{"compound": "MgWSe4", "space_group": "P2/c", "method": "LAK", "remark": "doubtful: it includes the strain energy of another functional's geometry", "formation energy per atom [eV per atom]": -0.4}
{"compound": "SrPt2ZnGa", "space_group": "I-4m2", "method": "PET-OMAD-S (machine-learned potential)", "formation energy per atom [eV per atom]": -0.7}
{"compound": "LaYSn2", "space_group": "P4/mmm", "method": "PET-OMat-S (machine-learned potential)", "formation energy per atom [eV per atom]": -0.7}
{"compound": "V3CoIr2", "space_group": "C2/m", "method": "AM05", "remark": "doubtful: it includes the strain energy of another functional's geometry", "formation energy per atom [eV per atom]": -0.4}
{"compound": "Ca5Se4Te", "space_group": "I4/m", "method": "PET-OMat-S+D3(BJ) (machine-learned potential)", "formation energy per atom [eV per atom]": -2.0}
{"compound": "Y2S", "space_group": "P4/nmm", "method": "SG4", "formation energy per atom [eV per atom]": -1.4}
{"compound": "TiAuAl", "space_group": "P-62m", "method": "PBEsol", "formation energy per atom [eV per atom]": -0.5}
{"compound": "palladium diantimonide (PdSb2)", "space_group": "Pnnm", "method": "SCAN", "formation energy per atom [eV per atom]": -0.4}
{"compound": "HfNb4Mo", "space_group": "Amm2", "method": "HSE06", "formation energy per atom [eV per atom]": 0.0}
{"compound": "Mo7Rh", "space_group": "P4/mmm", "method": "mBEEF", "remark": "doubtful: it includes the strain energy of another functional's geometry", "formation energy per atom [eV per atom]": 0.1}
{"compound": "In2SbBi", "space_group": "I-42d", "method": "PET-OMAD-S (machine-learned potential)", "formation energy per atom [eV per atom]": 0.0}
{"compound": "TaPt2", "space_group": "Cmcm", "method": "HSE06", "formation energy per atom [eV per atom]": -0.9}